PBE predicts that Nb3AlC2 (space group P63/mmc) has a formation energy of -0.62 eV atom⁻¹.
MACE-MPA-0 (machine-learned potential) predicts that LaAuSb2 (space group P4/nmm) has a formation energy of -0.78 eV atom⁻¹.